First-principles data

LaAlGe$_{2}$, slab model of the (001) surface, thickness t ≈ 7 Å (ordered-cell indices), Sn substitution at the outermost Al sites
functional: HSE12s+SOC
computed band gap: 0.00 eV

BeAg2SiTe2Se2 (C2, #5)
functional: GGA-PBEsol
mean electron effective mass: 0.13 m_e

RbCoO$_{6}$I (No. 149), neutral interstitial oxygen (O$_{i}$), 27 atoms per supercell
functional: r²SCAN
density of states within about 0.4 eV of the Fermi level: 0.096 states/eV per atom
spin polarisation near the Fermi level: -75.32 %
net spin moment of the cell: 3 μB
largest spin moment on one atom: 0.761 μB

Ir$_{5}$Co (No. 10)
functional: r²SCAN
lattice constant a: 3.803 Å
lattice constant b: 3.786 Å
lattice constant c: 6.009 Å
density: 20.64 g/cm³
mean distance to the nearest neighbour: 2.664 Å
mean distance from Co to its 12 nearest neighbours: 2.677 Å